According to rev-vdW-DF2, a 4-atom In cluster on α-cristobalite SiO2(101) with 4.9 F per nm² (unreacted with the surface) (remark: the same calculation in r2SCAN+rVV10 missed its lab check) has an energy of the heaped or upright form less the flat-lying form of 0.08 eV.

At the BEEF-vdW on rev-vdW-DF2 geometries level, an ordered monolayer of the sulfonic acid C18H38O3S (R-SO3H → RSO3* + H*, R = octadecyl, H* on a surface anion) on adsorbate-free monoclinic WO3(001) surface (remark: not checked against measurements; a small difference, which magnifies errors; at one density or more, protons moved, so the layer isn't quite the equation's product) shows a reaction energy per added molecule (on going from 1.84 to 3.69 per nm², negative if favourable) of -2.0 eV.

At the scalar-relativistic r2SCAN level, a neutral Rb atom interacting with a neutral Sn atom in vacuum (lowest electronic state found, positive when Sn carries the partial positive charge) shows a dipole moment (2.2 Å apart) of -7.31 D, a dipole moment (2.4 Å apart) of -5.65 D, a dipole moment (2.6 Å apart) of -7.07 D and a dipole moment (2.8 Å apart) of -8.08 D.

At the unimolecular rate theory on ωB97M(2)//PBE0-D3(BJ) level, gaseous Al(C2H5)2(MeCp) (partial pressure 10 Pa in 100 Pa of N2) (remark: the same calculation in ωB97M-V missed its lab check on main-group rates) shows a log10 of the total one-step unimolecular decomposition rate in s⁻¹ (100 °C) of -10.6, a log10 of the total one-step unimolecular decomposition rate in s⁻¹ (200 °C) of -5.7, a log10 of the total one-step unimolecular decomposition rate in s⁻¹ (300 °C) of -2.4, a log10 of the total one-step unimolecular decomposition rate in s⁻¹ (400 °C) of -0.1 and a temperature at which the total one-step unimolecular decomposition rate reaches 0.01 s⁻¹ of 315 °C.

According to HSE06 on r2SCAN+rVV10 geometries, tetragonal (P42/nmc) ZrO2 with Gd on 6.25% of the cation sites, Si on 3.12% of the cation sites and compensating vacancies on 1.56% of the O sites (stress-free, one quasi-random Zr29Gd2SiO63 cell) (remark: the same calculation in r2SCAN+rVV10 missed its lab check) has an energy relative to the polar Pca21 phase of -27.2 meV per formula unit.

According to HSE06, a ruthenium interstitial (Ru_i) in baddeleyite-type hafnia (charge +1, spin 1/2, about Ci symmetry, nucleus: O with 4 Hf at 2.13 to 2.28 Å, 3.37 Å from the atom with the most spin, mean of 2 alike) has an isotropic ¹⁷O hyperfine coupling a of -1.39 MHz, an axial ¹⁷O hyperfine coupling b (A∥ = a + 2b) of -0.66 MHz, a quadrupole coupling eQVzz/h of ¹⁷O of -0.67 MHz, a field-gradient asymmetry η of 0.47, a net spin on the atom (in its Voronoi cell) of 0.004 electrons and a net p spin on the atom (in its PAW sphere) of 0.002 electrons.

According to r2SCAN, an N vacancy near the interface of Si3N4 on the polar faces of GaN (6.0 Å into the GaN from interface 2, the N face, (000-1), of GaN against Si3N4, at a site bonded to 4 Ga) (remark: one site in one model; the same calculation in HSE06 missed its lab check) has an effective correlation energy U (charge 0) of 0.16 eV.

According to DD-RSH-CAM, chlorine on the tellurium site (Cl_Te) in sphalerite zinc telluride has a distance from the Cl atom to its nearest neighbour, Zn (charge +1) of 2.51 Å, a displacement of the Cl atom from the lattice site (charge +1) of 0.22 Å, a distance from the Cl atom to its nearest neighbour, Zn (charge -1) of 2.37 Å and a displacement of the Cl atom from the lattice site (charge -1) of 0.86 Å.

According to r2SCAN+rVV10//rev-vdW-DF2, SiClCH3(ads) → SiCH3(ads) + Cl(ads) on Ni-terminated δ-Ni2Si(100) (axes b < a < c) (remark: the same calculation in rev-vdW-DF2 missed its lab check) has an activation barrier from the adsorbed reactant of 0.09 eV.

At the r2SCAN + Boltzmann transport level, Al/Ni-terminated Cmmm Ni5Al3(001) with a flat, clean surface (cut with its top layer 1.86 Å above the next (Al/Ni) layer, termination variant 1, primitive surface cell, with the a axis shorter than b) (remark: this method missed its lab check on pure metals) shows a diffuseness 1 - p of electron scattering (share of drift momentum lost, 0 if specular) of 0.303, an added resistivity times thickness per surface of a thick film (averaged over current directions) of 8.84 μΩ cm nm, an added resistivity times thickness per surface of a thick film (current along [100]) of 8.29 μΩ cm nm, an added resistivity times thickness per surface of a thick film (current along [010]) of 9.40 μΩ cm nm, a diffuseness 1 - p of electron scattering (share of drift momentum lost, 0 if specular) (before relaxation) of 0.252 and an added resistivity times thickness per surface of a thick film (if it were fully diffuse) of 29.17 μΩ cm nm.

At the r2SCAN-D4/SMD//B3LYP-D4 with no outer waters level, the aqueous conversion of [AlF3(H2O)3] (octahedral, singlet) to [AlF3(H2O)] (tetrahedral, singlet) (mass-balanced with liquid-phase water) (remark: not checked against measurements) shows a standard Gibbs energy change at 25 °C of 19.3 kJ/mol.

According to r2SCAN ΔSCF on r2SCAN+rVV10 geometries, a surface Al atom (bonded to 3 O, and to Cl of the adsorbate; 0.4 Å above the adsorbate-free surface's top heavy atom; one of 3 alike) beside intact adsorbed AlCl3 on bare α-Al2O3(0001) (coverage 0.73 per nm²) (remark: its lab check passed, but had no case like this; its calibration, in a metal, may not carry over) has a core-level Al 2p3/2 binding energy (from the vacuum level of the adsorbate-free surface, calibrated to one measured line) of 79.13 eV.

At the LDA level, P21/c ZrO2 doped with 6.25% Si on cation sites, the dopants filling adjacent cation planes in turn perpendicular to the b axis of the polar phase (Zr30Si2O64 cell at its equilibrium lattice parameters) shows a mean static permittivity (at fixed strain) of 18.6, a lowest principal static permittivity (at fixed strain) of 15.9, a middle principal static permittivity (at fixed strain) of 19.0 and a highest principal static permittivity (at fixed strain) of 21.1.

At the PBEsol level, the Σ29 (730)[001] symmetric tilt grain boundary in bcc Nb (remark: the same calculation in r2SCAN missed its lab check; may depend on the cell's size) shows a grain boundary energy of 1.342 J/m².

According to r2SCAN, an In atom (bonded to 6 O at 2.10 to 2.25 Å) in amorphous 5:1:6 indium-gallium-zinc oxide (sample 2, generated by quenching, no defect introduced) (remark: such values missed their lab check, which had only other elements; a learned potential made the glass) has a quadrupole coupling C_Q of ¹¹⁵In of 154 MHz and a field-gradient asymmetry η of 0.83.

At the rev-vdW-DF2 level, MoI4 adsorbed on Si-terminated hexagonal MoSi2(10-11) (remark: this method missed its lab check; the surface itself rearranges) shows an adsorption energy (negative if bound) of -3.66 eV and a formation energy (against Mo(s), HI(g) and H2(g)) of -4.60 eV.

According to r2SCAN + Boltzmann transport with a constant relaxation time, Hf2Pd [Fd-3m, no. 227] (r2SCAN-optimized geometry) (remark: this method missed its lab check on Hall coefficients for a constant mean free path; it has a gap, or nearly one, in some functional, so may be no metal) has an ordinary weak-field Hall coefficient at 295 K (negative if electron-like) of 7.81 ×10⁻¹⁰ m³/C.

According to r2SCAN, an In atom (bonded to 6 O; 3.48 Å from the defect) at interstitial H (charge +1; as a hydroxyl; nearest metals In at 2.4 Å, Zn at 2.5 Å, Zn at 2.6 Å, In at 2.6 Å and Ga at 2.7 Å) in amorphous InGaZnO4 (remark: such values missed their lab check, which had only other elements; a learned potential made the glass) has a quadrupole coupling C_Q of ¹¹⁵In of 196 MHz and a field-gradient asymmetry η of 0.59.

According to r2SCAN, interstitial C at the coincidence interface of Al3Sc(111) with Si-terminated 3C-SiC(111) (most stable site, one solute atom per 1.16 nm², matched at 4:13 surface cells, rotated by 13.9°, SiC strained by 4.1% and 4.1%) (remark: an idealized interface, with no sites tried inside the SiC) has a shortest C-Si distance from the solute of 1.82 Å, a shortest C-Al distance from the solute of 1.89 Å, a Bader charge of the C solute of -2.94 e and a Voronoi volume of the C solute of 11.2 Å³.

At the r2SCAN+rVV10 level, one HF molecule in fluorine-doped silicate glass (SiOF) with 7 at% F (Si36F8O68 supercell) (static, min.-energy site, 1 cell, d(center–nearest atom) = 2.61 Å in pristine glass, min. contact d(H···O) = 1.71 Å) (remark: the glass is a bond-switching model) shows a harmonic wavenumber of the guest with the glass held still (highest mode) of 3630 cm-1, a harmonic wavenumber of the guest with the glass held still (2nd highest mode) of 730 cm-1, a harmonic wavenumber of the guest with the glass held still (3rd highest mode) of 600 cm-1, a harmonic wavenumber of the guest with the glass held still (4th highest mode) of 190 cm-1, a harmonic wavenumber of the guest with the glass held still (5th highest mode) of 120 cm-1 and a harmonic wavenumber of the guest with the glass held still (6th highest mode) of 60 cm-1.

At the DD-PBE0 on HSE06 geometries level, titanium on the zirconium site (Ti_Zr) in baddeleyite (zirconium dioxide) (charge -2, spin 1, about C1 symmetry, nucleus: Zr with 7 O at 1.98 to 2.32 Å, 3.93 Å from the atom with the most spin) (remark: not checked against measurements) shows a quadrupole coupling eQVzz/h of ⁹¹Zr of -33.4 MHz.

According to r2SCAN+rVV10, zinc blende GaN co-doped with 12.5% Ca and 12.5% Ti on the cation sites (fully relaxed Ga36Ca6Ti6N48 supercell, one special quasi-random structure) (remark: not checked against measurements; sensitive to the k-mesh or electronic state) has an energy relative to the wurtzite phase of 19.7 meV per formula unit.

According to RPBE, P on the Al site at the Σ3 (111)[1-10] symmetric tilt grain boundary of CsCl-type NiAl (number of solute atoms per unit GB area = 1.76 nm⁻²) (remark: not checked against measurements) has a segregation energy from the same sort of site in bulk NiAl (negative if bound) (most stable site) of -0.54 eV.

According to r2SCAN-D4/SMD//B3LYP-D4, hydrolytic Si–O cleavage facilitated by aqueous F⁻ in a Si(OSiH3)F2-OSiH3 cluster representing SiO2 (3 additional explicit water molecules, 1 M etchant, associative mechanism) (remark: this method missed its lab check; the change with temperature is unreliable) has a log10 of the Eyring rate per bond in s⁻¹ (80 °C, 1 mol/L of etchant) of 5.4.

According to TASK on r2SCAN geometries, 3C-SiC (F-43m) with In on 3.7% of the C sites (1.8×10²¹ cm⁻³) (periodic array of neutral dopants, at the undoped r2SCAN lattice, no spin-orbit coupling) (remark: not checked against measurements) has a calculated mean energy of the minority-spin In p level in the gap (above the valence band edge) of 1.94 eV, a calculated bottom of the minority-spin In p level in the gap (above the valence band edge) of 1.06 eV, a calculated top of the minority-spin In p level in the gap (above the valence band edge) of 2.59 eV, a filling of the minority-spin In p level in the gap of 74 % and a share on In of the minority-spin In p level in the gap of 32 %.

At the ωB97M-V/SMD//B3LYP-D4 level, NH4⁺-assisted Si–O cleavage by aqueous HF2⁻ in the Si(OSiH3)3-OH model of SiO2 (3 additional explicit water molecules, 1 M preassociated etchant, associative pathway) (remark: this method missed its lab check) shows an electronic energy of the reactant complex relative to the separated reactants of -43.5 kJ/mol, an electronic energy of the first transition state relative to the separated reactants (Si-F forms) of -22.5 kJ/mol, an electronic energy of the first intermediate relative to the separated reactants (adduct) of -44.8 kJ/mol, an electronic energy of the second transition state relative to the separated reactants (H transfer) of -33.6 kJ/mol, an electronic energy of the second intermediate relative to the separated reactants (adduct) of -48.4 kJ/mol and an electronic energy of the third transition state relative to the separated reactants (Si-O breaks) of -28.9 kJ/mol.

According to PBEsol (partly with r2SCAN force constants) + T-matrix and Boltzmann transport, H on As's site in zinc-blende GaAs [F-43m] (charge -2, H relaxed off the site, like an interstitial beside a vacancy, no free-carrier scattering, 1e20 defects/cm³) (remark: the same calculation in r2SCAN missed its lab check on dopants that give free carriers; the defect's scattering is probably a little low; may not be converged in the phonon mesh; from a small supercell, whose images affect the defect strongly; rough, as an atom is too loosely held to be harmonic; rough, as it relaxed to another structure than r2SCAN's; that move may be an artifact of one k-point; rough, as its distortion may be an artifact of one k-point) has a reduction of the lattice thermal conductivity at 300 K of 73 % and an added thermal resistivity at 300 K of 74 m K/kW.

At the HSE06+rVV10 on r2SCAN+rVV10 geometries level, one W atom on a substrate-free 1T-PtS2 single layer with an isolated S vacancy in the upper atomic plane of S (remark: the same calculation in r2SCAN+rVV10 missed its lab check) shows an energy relative to the free atom (at the transition state for passing through) of -2.47 eV.

According to scalar-relativistic ωB97M-V, a neutral K atom interacting with a neutral Cr atom in vacuum (lowest electronic state found, relative to the separated-atom limit) (remark: not checked against measurements) has an interaction energy (0.2 Å apart) of 8742.0 eV, an interaction energy (0.25 Å apart) of 5498.0 eV, an interaction energy (0.3 Å apart) of 3603.9 eV, an interaction energy (0.35 Å apart) of 2442.0 eV, an interaction energy (0.4 Å apart) of 1701.0 eV and an interaction energy (0.45 Å apart) of 1224.2 eV.

At the rev-vdW-DF2//r2SCAN+rVV10 level, the reaction NH3(g) + H* → NH2* + H2(g) (exchange with a surface group; the molecule's H atom bonds to the surface group's H atom, and the rest of the molecule stays on the surface) at a surface Al atom on H-covered AlN(0001) (H on three top atoms in four, 1.00 nm² cell) (remark: not checked against measurements) shows an activation barrier (from the adsorbed state) of 1.40 eV, a transition-state energy (relative to the separated reactants) of -1.12 eV and a reverse barrier (from the adsorbed products) of 0.66 eV.

According to r2SCAN+rVV10, titanium-doped ZrO2 in the polar Pca2_1 phase, Ti on 6.25% of cation sites (in-plane lattice fixed to the polar phase's (001) plane at +2% biaxial strain, most stable orientation of this phase, one Zr30Ti2O64 special quasirandom structure) (remark: not checked against measurements) has a shortest edge of the pseudocubic cell of 4.992 Å, a middle edge of the pseudocubic cell of 5.141 Å and a longest edge of the pseudocubic cell of 5.370 Å.

According to r2SCAN-D4//ωB97X-D3(BJ), the gas-phase dissociative ionization e⁻ + BH2(NEtMe) → BH2⁺ + NEtMe + 2 e⁻ (remark: not checked against measurements) has a thermochemical threshold energy at 0 K of 13.82 eV.